diffusion of the pair of substitutional Mn and a vacancy on Ti sites in bulk C54 TiSi2; DFT (r2SCAN) (remark: not checked against measurements); activation barrier for migration 4.03 eV
cubic W (tungsten) (space group Pm-3n), Rh diffusing interstitially; optB86b-vdW on r2SCAN geometries (remark: not checked against measurements; activation energies built on it missed their lab check); activation energy for migration in three dimensions 0.42 eV
NiSi2 (space group Fm-3m), Os migration by the interstitial mechanism; RPBE on r2SCAN geometries (remark: not checked against measurements); activation energy for migration in three dimensions 3.89 eV; highest saddle-point energy along the Os diffusion path relative to bulk Os 4.53 eV
V2N (space group P-31m), Be migration by the vacancy mechanism, on V's site, paired with a vacancy of V; RPBE on r2SCAN geometries (remark: not checked against measurements; a structure wasn't relaxed in its final electronic state; activation energies built on it missed their lab check); energy barrier for migration parallel to [001] 2.48 eV; upper bound on the 3D migration barrier 2.48 eV; highest saddle-point energy for solute jumps, relative to the most stable solute–vacancy pair 1.05 eV
diffusion of the pair of substitutional W and a vacancy on Al sites in bulk θ-CuAl2; DFT (PBEsol) (remark: not checked against measurements); activation barrier for migration 1.18 eV
Ni3Si (space group Pm-3m), Co migration by the vacancy mechanism, on Ni's site, paired with a vacancy of Ni; DFT (r2SCAN) (remark: not checked against measurements; an upper bound; activation energies built on it missed their lab check); activation energy for migration in three dimensions 1.16 eV; highest saddle-point energy for solute jumps, relative to the most stable solute–vacancy pair 1.07 eV
cubic PtAl2 (platinum dialuminide) (space group Fm-3m), Ni diffusing by the vacancy mechanism, on the Al sublattice, in a pair with one Al vacancy; RPBE on r2SCAN geometries (remark: not checked against measurements; activation energies built on it missed their lab check); energy barrier for migration parallel to [110] 1.06 eV; upper bound on the 3D migration barrier 1.15 eV; highest saddle-point energy for solute jumps, relative to the most stable solute–vacancy pair 1.06 eV
the W adatom on Si-terminated C11b WSi2(101), ideal cut, lowest-energy termination; DFT (PBEsol) (remark: the same calculation in r2SCAN missed its lab check on pure metals' adatoms; this ideal face wouldn't be stable in equilibrium); barrier height for migration along the [010] direction 0.94 eV
diffusion of the interstitial C along the coincidence interface of RuAl(110) with Ta-terminated WC-type TaN(0001), 6:10 surface unit cells, twist angle 24.7°, in-plane strain in TaN of 1.6% and -0.5%; RPBE (remark: the same calculation in r2SCAN missed its lab check; an idealized interface); migration activation energy E_a,m parallel to [001] 1.73 eV; migration activation energy E_a,m parallel to [1-10] 1.73 eV; lowest-direction migration energy relative to bulk 0.18 eV; migration barrier in the easiest direction minus the bulk's, plus the segregation energy -1.05 eV
cubic HfC (hafnium carbide) (space group Fm-3m), Mn diffusing by the vacancy mechanism, on the C sublattice, in a pair with one C vacancy; PBEsol on r2SCAN geometries (remark: not checked against measurements; activation energies built on it missed their lab check); activation energy for migration in three dimensions 2.38 eV; highest saddle-point energy for solute jumps, relative to the most stable solute–vacancy pair 0.30 eV
diffusion of the pair of substitutional Sb and a vacancy on Si sites along the coincidence interface of tetragonal WSi2(110) with Ti-terminated TiN(111), 4:9 surface unit cells, twist angle 0.2°, in-plane strain in TiN of 1.2% and 0.4%; DFT (r2SCAN) (remark: this method missed its lab check; an idealized interface); migration activation energy E_a,m parallel to [-111] 2.63 eV; migration energy in the plane, orthogonal to [-111] 2.63 eV; lowest-direction migration energy relative to bulk 1.57 eV; migration barrier in the easiest direction minus the bulk's, plus the segregation energy 0.46 eV
diffusion of the interstitial C along the Σ5 (210)[001] symmetric tilt grain boundary in CsCl-type RuAl; DFT (PBEsol) (remark: not checked against measurements); migration activation energy E_a,m parallel to [001] 0.81 eV; migration activation energy E_a,m parallel to [1-20] 2.38 eV; lowest-direction migration energy relative to bulk -0.92 eV; migration barrier in the easiest direction minus the bulk's, plus the segregation energy -1.59 eV